Computed values

1. MoP [P-6m2], suspended (11-20)-oriented film, 1.13 nm in thickness,, 7 layers of atoms, upper face decorated with ordered fluorine adatoms (5.6 nm⁻²), J ∥ [0001], T = 300 K: RPBE on rescaled r2SCAN geometries (remark: not checked against measurements; functionals differ widely on its moments) ballistic conductance per width 8.08 G₀/nm, ballistic conductance per cross-sectional area 0.549 ×10¹⁵ S/m², ratio to the bulk's ballistic conductance per area 0.746, ratio to the bulk's conductivity (at the same constant relaxation time) 0.395
2. TaAs [I4_1md], suspended (001)-oriented film, 2.34 nm in thickness,, 16-atomic-layer slab, asymmetrically terminated with tantalum on top, at 300 K, conduction along the high-conductance in-plane <100> axis: PBEsol on rescaled r2SCAN geometries (remark: not checked against measurements; a lower magnetic state may have been missed; the relaxation wasn't fully converged) ballistic conductance per width 8.68 G₀/nm, ballistic conductance per cross-sectional area 0.289 ×10¹⁵ S/m², ratio to the bulk's ballistic conductance per area 7.12, ratio to the bulk's conductivity (at the same constant relaxation time) 5.12, share of the ballistic conductance in the majority spin channel 53 %
3. NbAs [I4_1md], suspended (100)-oriented film, 0.69 nm in thickness,, 4 layers of atoms, upper face decorated with ordered oxygen adatoms (2.4 nm⁻²), J ∥ [010], T = 300 K: PBEsol + non-self-consistent spin-orbit coupling on rescaled r2SCAN geometries (remark: not checked against measurements; a slightly lower magnetic state may exist) ballistic conductance per width (Fermi level shifted by -0.2 eV) 3.63 G₀/nm, ballistic conductance per width (Fermi level shifted by -0.1 eV) 3.25 G₀/nm, ballistic conductance per width (Fermi level shifted by +0.1 eV) 1.93 G₀/nm, ballistic conductance per width (Fermi level shifted by +0.2 eV) 2.67 G₀/nm
4. PdSi [Pnma], suspended (010)-oriented film, 0.69 nm in thickness,, 4-atomic-layer film with current flowing along [100] at 300 K: r2SCAN meta-GGA (remark: not checked against measurements) ballistic conductance per width (Fermi level shifted by -0.2 eV) 4.46 G₀/nm, ballistic conductance per width (Fermi level shifted by -0.1 eV) 4.90 G₀/nm, ballistic conductance per width (Fermi level shifted by +0.1 eV) 4.98 G₀/nm, ballistic conductance per width (Fermi level shifted by +0.2 eV) 4.83 G₀/nm